Formula; Space group; Functional; Result
BaPd2Si; Pnma; r2SCAN; formation energy per atom -0.65 eV atom⁻¹
BaCa2Sb2; Pnma; HSE06; theoretical band gap E_g 1.08 eV